Calculated properties

* In3VO6 [R-3], start: r²SCAN+U: spin-polarised G₀W₀@r²SCAN+U (with r²SCAN+U's spin-orbit coupling added) E(lowest unoccupied d) − EC (G₀W₀/r²SCAN+U, with SOC) 1.34 eV
* FeTiO3 [P-1], start: r²SCAN+U: spin-polarised G₀W₀@r²SCAN+U (with r²SCAN+U's spin-orbit coupling added) E(lowest unoccupied d) − EC (G₀W₀/r²SCAN+U, with SOC) 0.00 eV